1. SnSi₃Ge₄ (I4̄2m, #121): GFN1-xTB (tight binding) volume 24 Å³/atom
2. InScN₂ (R3m, #160): PET-OMat-S (machine-learned potential) (remark: without LO-TO splitting) highest Γ-point phonon frequency 565 cm-1
3. ZnGa2Se4 (Ama2), +1% biaxial strain in the (001) plane: HSE06@PBE calculated electronic band gap 1.7 eV [lab value: unstrained ZnGa2Se4 (phase not stated): band gap = 2.2 eV (298 K, approximate)]
4. CoZnO₂ (Cm, #8), -3% biaxial strain in the (001) plane, other dimensions held: MACE-MPA-0 (machine-learned potential) strain energy 21.20 meV per atom, mean biaxial stress (tension positive) -9.645 GPa
5. Ba₂SnTiO₆ (Amm2, #38), +3% uniaxial strain along [010], other dimensions held: DFT (PBE) calculated electronic band gap 1.9 eV
6. LiMg₂ (P6₃/mmc, #194), +1% uniaxial strain along [0001]: DFT (PBE) lattice constant a 3.148 Å, lattice constant c 15.28 Å, mass per unit volume 1.407 g/cm³, mean nearest-neighbour distance 3.086 Å, minimum first-shell coordination distance d_min of Li 3.086 Å, longest Li–neighbour distance in the first coordination sphere 3.148 Å
7. Hf₂ZrV (Imm2, #44), +0.5% biaxial strain in the (001) plane: DFT (PBEsol) net spin moment 0.5 μB per atom
8. Fe₂Co (I4/mmm, #139): DFT (PBEsol) (remark: not the ground state) mass per unit volume 8.963 g/cm³, mean nearest-neighbour distance 2.439 Å, lattice constant a 2.444 Å, lattice constant c 10.59 Å, mean distance d_avg of the 12 nearest atoms from the Co site 2.440 Å
9. CsCl-type FeAl: SevenNet-0 (machine-learned potential) GH 90.78 GPa, VRH Young's modulus 235.0 GPa, elastic stiffness coefficient c11 255.0 GPa, elastic stiffness coefficient c12 157.8 GPa, elastic stiffness coefficient c44 137.7 GPa, isotropic Poisson ratio (VRH) 0.294 [lab value: Young's modulus = 263 GPa (ordered bcc)]
10. CoCuAl₂ (P4/mmm, #123), -0.75% uniaxial strain along [100]: AM05 D(E) averaged from about 0.2 eV below to about 0.2 eV above EF 0.521 states/eV per atom, average electron speed at the Fermi level 4.389 10⁵ m/s, spin polarisation near the Fermi level 2.87 %, maximum site-projected spin moment 0.143 μB
11. ZrTi₄N₅ (Immm, #71): DFT (r2SCAN) E_form -1.9 eV atom⁻¹
12. ZrRuN2 (P4/mmm): hybrid DFT (HSE06) maximum site-projected spin moment 0.243 μB
13. MgGePBi (R3m, #160): PET-MAD-S 1.6 (machine-learned potential) volume 27 Å³/atom
14. MoWS₄ (C2/m, #12): PBE+D3(BJ) (remark: doubtful) average electron effective mass 0.57 m0
15. rhombohedral Bi (R3̄m, #166), -1.5% uniaxial strain along [1-100]: DFT (PBEsol) average lateral strain 0.553 %
16. Ag₃Cu₃Sn₂ (Pm, #6), +1% uniaxial strain along [001]: PET-MAD-S 1.6 (machine-learned potential) volume 17 Å³/atom
17. Ni3Pb2S2 (R-3m), +1% biaxial strain in the (0001) plane: DFT (r2SCAN) lattice constant a 5.688 Å, lattice constant c 13.49 Å, mass per unit volume 8.629 g/cm³, mean nearest-neighbour distance 2.351 Å, minimum first-shell coordination distance d_min of S 2.165 Å, longest S–neighbour distance in the first coordination sphere 2.165 Å [lab value: unstrained Ni3Pb2S2 (shandite (β), R-3m): density = 8.867 g/cm³ (298 K, X-ray density); unstrained Ni3Pb2S2 (β, shandite, R-3m): a = 5.576, c = 13.658 Å (298 K, natural specimen, X-ray diffraction)]
18. antifluorite Rb2S (Fm-3m): PET-OMat-S (machine-learned potential) compression modulus 16 GPa
19. SrCaCd₄Sb₄ (C2/m, #12): DFT (PBEsol) E_form -0.5 eV atom⁻¹
20. Ge₃Sn₃N₈ (Pm, #6), +2% uniaxial strain along [001]: PET-OMat-S (machine-learned potential) volume 15 Å³/atom
21. Ta₄NbMoC₂N₄ (P3m1, #156): DFT (PBE) calculated electronic band gap 0.0 eV
22. K₂TeCl₆ (Fm3̄m, #225), on the lattice of Tl2TeCl6: MACE-MPA-0 (machine-learned potential) GH 3.83 GPa, VRH Young's modulus 10.19 GPa, elastic stiffness coefficient c11 13.19 GPa, elastic stiffness coefficient c12 8.48 GPa, elastic stiffness coefficient c44 5.30 GPa, isotropic Poisson ratio (VRH) 0.331
23. WNb₃Mo₂C₃ (P3m1, #156): PET-OMat-S (machine-learned potential) GH 115.5 GPa, VRH Young's modulus 298.6 GPa, elastic stiffness coefficient c11 431.5 GPa, elastic stiffness coefficient c12 130.9 GPa, elastic stiffness coefficient c13 153.7 GPa, elastic stiffness coefficient c33 418.3 GPa
24. Sn4S5Se3 (Cm): PET-OMAD-S (machine-learned potential) compression modulus 38 GPa
25. MgSiN2 (P3m1): DFT (r2SCAN) volume 11 Å³/atom
26. GeSi2O6 (C2), +1.2% biaxial strain in the (001) plane: rigid-ion Morse (force field) volume 14 Å³/atom
27. MgCd₂ZnO₄ (P3m1, #156), +2.4% biaxial strain in the (10-10) plane: DFT (PBE) strain energy 7.170 meV per atom, mean biaxial stress (tension positive) 3.269 GPa
28. K₂BiCPO₇ (P2₁/m, #11), +4.5% uniaxial strain along [100]: DFT (PBEsol) (remark: doubtful) hole effective mass (harmonic mean over directions) 1.447 m0
29. Al2B2N3P (Pmm2): AM05 average electron effective mass 0.36 m0
30. LuVHg (Fmm2, #42), -2% biaxial strain in the (010) plane: MACE-MPA-0 (machine-learned potential) volume 20 Å³/atom
31. double perovskite Ba₂LuNbO₆: DFT (PBE) (remark: doubtful) static dielectric constant κ 48
32. Co2ZrSi6 (P-3m1): DFT (PBE) D(E) averaged from about 0.2 eV below to about 0.2 eV above EF 0.309 states/eV per atom